Calculated properties

According to PBEsol, a neutral missing titanium atom (v_Ti) (13-fold site) in tetragonal Ti2Ru (space group P4/mmm, No. 123) (24-atom supercell, Ti-rich conditions) has a formation energy of 3.17 eV. At the HSE12s level, Sr6Ag6Zn15Ga (space group P1) shows a N(E) within ~0.4 eV of E_F of 0.397 states/eV per atom. According to HSE06+D3, monoclinic LiH3SO (space group C2/m, No. 12) has an electron band mass of 0.52 m₀. At the SevenNet-0+D3(BJ) (machine-learned potential) level, monoclinic MgZnSiO4 (space group P2/m, No. 10) shows a G_VRH of 77.28 GPa, a Young's modulus (Voigt–Reuss–Hill average) of 200.2 GPa, a maximum phonon frequency at Γ (simulation cell) of 830.6 cm⁻¹, a ν (Hill average) of 0.295, a polycrystalline P-wave velocity of 7.455 km/s and a speed of sound (shear waves, polycrystal) of 4.018 km/s. At the BEEF-vdW level, orthorhombic Sr6TiMnSn2O14 (space group Amm2, No. 38) shows a largest atomic spin magnetic moment of 2.681 μB. According to SCAN+rVV10, orthorhombic Cs2WOBr2Cl3 (space group Fmm2, No. 42) (remark: doubtful: the average over energy may be far from the value at the Fermi level itself, and can even change the other way) has a N(E) within ~0.4 eV of E_F of 0.287 states/eV per atom. According to DD-RSH-CAM, neutral interstitial rubidium (Rb_i) in tetragonal RbCl2 (space group I4/mmm, No. 139) (30-atom host supercell) has a net spin magnetization integrated over the cell of 1 μB and a largest atomic spin magnetic moment of 0.378 μB. At the r²SCAN level, the rhombohedral Ca4N2ClI (11-20) surface (space group R-3m, No. 166) (film thickness 7.4 Å) shows a VBM depth below vacuum of 3.26 eV. According to r²SCAN, hexagonal Pb5GeSe6 (space group P-62m, No. 189) has an E_form of -0.47 eV atom⁻¹. According to r²SCAN, rhombohedral SnSi6 (space group R3m, No. 160) has an a-axis lattice constant of 3.960 Å and a cell length c of 68.16 Å. According to HSE06, the (110) surface of Ta2VMo3 (space group P4/mmm) (8.9 Å film) has a work function φ of 4.71 eV. At the TASK level, the cubic YFeF6 (001) surface (space group Fm-3m, No. 225) (film thickness 12.3 Å) shows a net magnetic moment μ of 0.62 μB/atom. At the PET-OMAD-S (machine-learned potential) level, monoclinic Pd2PtB2 (space group C2, No. 5) shows a V/N of 11.8 Å³ per atom. According to HSE06, the monoclinic K2Li2HfSe4 (010) surface (space group C2/m, No. 12) (film thickness 8.0 Å) has a surface formation energy of 0.40 J m-2. At the BEEF-vdW level, a neutral missing arsenic atom (v_As) (site 2 of 3) in tetragonal Sr2Cu3NiAs4 (space group P-4m2, No. 115) (30-atom cell, chemical potentials of the pure elements) (remark: doubtful: it includes the strain energy of another functional's geometry) shows a formation energy of 0.33 eV. According to r²SCAN, MoCo (space group Pmma) has a V/N of 12.7 Å³ per atom. According to r²SCAN, V substituting for Ti in D019 Ti3In (space group P63/mmc) (1 in 18) has a N(E) within ~0.4 eV of E_F of 1.086 states/eV per atom. According to HSE06, Mg4Y3Cu2 (space group C2/m) has a calculated electronic band gap of 0.00 eV. At the optB88-vdW level, a tin dopant on an aluminum site (Sn_Al) in orthorhombic YAlO3 (space group Pnma, No. 62) (substituted fraction x = 1/8) shows a net spin magnetization integrated over the cell of 1 μB and a largest atomic spin magnetic moment of 0.331 μB. According to HSE06, a gallium dopant on an indium site (Ga_In) in hexagonal Ag5In (space group P-62m, No. 189) (substituted fraction x = 1/6) has an energy of substitution of 0.25 eV. At the HISS level, the orthorhombic CsRbTlSb (100) surface (space group Imm2, No. 44) (film thickness 9.2 Å) (remark: doubtful: it includes the strain energy of another functional's geometry) shows a surface formation energy of 0.19 J m-2. According to r2SCAN+rVV10, an aluminum dopant on a vanadium site (Al_V) in orthorhombic Ni3V2O8 (space group Cmce, No. 64) (substituted fraction x = 1/4) has an energy of substitution of 2.05 eV. At the r²SCAN level, the tetragonal HfFe4Ge6 (001) surface (space group I-42m, No. 121) (film thickness 13.0 Å) shows a surface formation energy of 2.00 J m-2. At the HSE06 level, a neutral Li vacancy in Li2MgI4 (space group Cmmm) (42-atom cell, from the pure elements) (remark: doubtful: it includes the strain energy of another functional's geometry) shows a formation energy of 3.80 eV. According to r²SCAN, the monoclinic BaCuBiTe3 (010) surface (space group P21/m, No. 11) (film thickness 8.8 Å) has a VBM depth below vacuum of 4.54 eV. At the EAM (force field) level, Ti3Cu4Al2 (space group P-3m1) shows a C11 of 118.6 GPa, a C12 of 55.44 GPa, a C13 of 30.04 GPa, a C33 of 136.2 GPa and a C44 of 11.65 GPa. At the HSE06 level, the orthorhombic Mg5In6Ga (001) surface (space group Immm, No. 71) (film thickness 13.5 Å) shows a work function φ of 4.00 eV. At the r2SCAN+SOC level, a neutral scandium-on-palladium antisite defect (Sc_Pd) (next to 3 Al, 6 Pd and 5 Sc) in trigonal Sc2Pd3Al (space group P-3m1, No. 164) (48-atom host supercell) shows a N(E) within ~0.4 eV of E_F of 0.565 states/eV per atom. At the PBEsol level, trigonal TiNbMo (space group P3m1, No. 156) (remark: without LO-TO splitting) shows an ω_max(Γ) of 211 cm⁻¹. According to MS-PBEl, the cubic CuZnAs (110) surface (space group F-43m, No. 216) (film thickness 10.1 Å) has a work function φ of 4.66 eV. According to r²SCAN, the (0001) surface of Pt4B (space group R-3m) (15.8 Å film) has a calculated electronic band gap of 0.00 eV. According to HSE06, cubic PbAlO3 (space group Pm-3m, No. 221) has a N(E) within ~0.4 eV of E_F of 0.262 states/eV per atom, a G_VRH of 88.18 GPa, a Young's modulus (Voigt–Reuss–Hill average) of 229.2 GPa, a C11 of 303.6 GPa, a C12 of 133.9 GPa and a C44 of 90.51 GPa.